DFT results

Q: What does LAK + Boltzmann transport with a constant relaxation time give for Ba3Al2Sn2 (Immm) (r2SCAN structure, axes a < b < c) (remark: the same calculation in r2SCAN missed its lab check on Hall coefficients for a constant mean free path; the mean Hall coefficient's sign depends on the scattering that is assumed; so anisotropic that a polycrystal's value can lie far from the mean)?
A: The normal Hall coefficient at 295 K (low field along a, negative for n-type conduction) is 32.1 ×10⁻¹⁰ m³/C, the ordinary low-field Hall coefficient R_H for B ∥ b at 295 K (negative for electrons) is -14.8 ×10⁻¹⁰ m³/C, the weak-field ordinary Hall constant at 295 K for a c-axis field (positive if hole-like) is 8.65 ×10⁻¹⁰ m³/C and the low-field ordinary Hall constant at 295 K, averaged over field directions (positive if hole-like) is 8.66 ×10⁻¹⁰ m³/C.

Task: estimate the rev-vdW-DF2 result for the reaction HCOOH* → COOH* + H* on Mo(110) precovered with 8.9 Cl per nm² (1.12 nm² cell) (remark: this method missed its lab check on clean surfaces' barriers; the layer rearranges into a higher form than its reference, and a lower one may exist).
Answer: energy barrier for the surface reaction from the adsorbed initial state 1.18 eV, reverse E_a relative to isolated adsorbed products 1.04 eV and transition-state energy referenced to the vapour-phase reactant 0.94 eV

Task: estimate the PBE0-D3(BJ)//ωB97X-D3(BJ) result for the loss of F⁻ from NbF5(NH3) on gas-phase electron attachment to leave neutral NbF4(NH3) (remark: not checked against measurements).
Answer: thermochemical onset at 0 K 2.10 eV

Q: What does harmonic transition-state theory on r2SCAN+rVV10//rev-vdW-DF2 give for the formation of HCHO* and an adsorbed hydrogen atom from CH3O* on silicon-terminated C49-type TiSi2(021) (Miller indices for a < c < b) (remark: the same calculation in rev-vdW-DF2 missed its lab check on barriers)?
A: The log10 of the forward rate constant in s⁻¹ at 200 °C is -5.5, the log10 of the forward rate constant in s⁻¹ at 300 °C is -2.5 and the log10 of the forward rate constant in s⁻¹ at 400 °C is -0.4.

Task: estimate the HSE06+D3(BJ) result for a regular Al-Sn bond near the interface of amorphous Al2O3 on SnO(001) (0.7 Å into the SnO from interface 1, total charge 0, reaction: Al-Sn + H2 → Al-H + H-Sn) (remark: one path at one site in one model; not checked against measurements).
Answer: transition-state energy relative to the isolated neutral site and gas-phase H2 2.59 eV and energy of the final state with respect to the neutral site plus free H2 2.28 eV

Q: What does PBE0-D3(BJ)//ωB97X-D3(BJ) give for the gas-phase dissociative ionization e⁻ + SbOCl → SbCl⁺ + O + 2 e⁻ (remark: not checked against measurements)?
A: The thermochemical onset at 0 K is 12.69 eV.

Q: What does r2SCAN meta-GGA give for a Ga atom (bonded to 4 O; 3.72 Å from the defect) at interstitial H (charge -1; as H on metal; nearest metals In at 1.8 Å, Zn at 2.1 Å, In at 2.8 Å, Ga at 3.1 Å and Zn at 3.3 Å) in amorphous InGaZnO4 cooled from the melt at 270 K/ps (remark: such values missed their lab check; a learned potential made the glass; usually not the lowest form at this charge; includes a lasting rearrangement of the glass)?
A: The ⁷¹Ga quadrupolar coupling constant C_Q is 17.4 MHz and the η_Q is 0.56.

Task: estimate the HSE06-D3(BJ)//r2SCAN+rVV10 result for the reaction Ga* + 3 F* + Al(CH3)3(g) → Ga vacancy + GaF2(CH3)(g) + AlF(CH3)2(g) at a top Ga atom (originally bonded to 6 F) on GaF3 (01-12) facet at its site of sixfold coordination (2.01 nm² cell) (remark: r2SCAN+rVV10 missed its lab check on which materials etch).
Answer: overall reaction energy per atom removed 2.52 eV

Q: What does HSE06 hybrid DFT give for As on F's site in CaF2 (Fm-3m) (remark: the host's gap may be too narrow)?
A: The (4+/3+) thermodynamic transition level above the valence band edge is 3.56 eV, the (4+/3+) thermodynamic transition level below the conduction band edge is 5.89 eV, the (3+/2+) thermodynamic transition level above the valence band edge is 3.82 eV, the (3+/2+) thermodynamic transition level below the conduction band edge is 5.62 eV, the acceptor ionization energy (0/-) is 6.20 eV and the (0/-) thermodynamic transition level below the conduction band edge is 3.25 eV.

Task: estimate the HSE06 on r2SCAN geometries result for an O atom (bonded to 3 In; 3.00 Å from the defect) at an O vacancy (charge +2; the missing O was bonded to 2 In, 1 Ga and 1 Zn; nearest metals In at 2.1 Å, Zn at 2.4 Å, Ga at 2.4 Å, In at 2.7 Å and In at 3.5 Å) in amorphous multicomponent oxide with In, Ga and Zn cations in a mole ratio of 2:1:1 (remark: such values missed their lab check; a learned potential made the glass; the structure isn't a minimum in HSE06).
Answer: C_Q (e²qQ/h) of ¹⁷O 5.02 MHz

Q: What does optB88-vdW//rev-vdW-DF2 give for CHCHCHCCHO adsorbed on the Ir (111) facet (remark: the same calculation in rev-vdW-DF2 missed its lab check)?
A: The formation energy taking CH4(g), H2O(g) and H2(g) as reference states is 4.79 eV.

Task: estimate the r2SCAN + Landauer transport result for the [1-100]-tilt symmetric grain boundary on (11-25) in hcp-Hf (remark: this method missed its lab check; a lower structure may exist; may depend on the cell's size).
Answer: RA 2.96 fΩ m², mean electron reflection probability 62.5 % and Landauer–Büttiker conductance per unit area 0.2116 ×10¹⁵ S/m²